clean NiSi(010) slab (Miller indices referred to the Pnma cell with b shortest), surface Ni atom (bonded to 4 Si, and to Cl of the adsorbate; 0.1 Å above the adsorbate-free surface's top heavy atom; one of 2 alike) beside intact adsorbed PCl3, coverage 0.89 per nm²; PBEsol ΔSCF on r²SCAN+rVV10 geometries (remark: its lab check passed, but had no case like this; the thin slab distorts; the surface is metastable, as it has a lower form; at best metastable, as a reacted form is lower); Ni 2p3/2 binding energy shift relative to the substrate peak -0.75 eV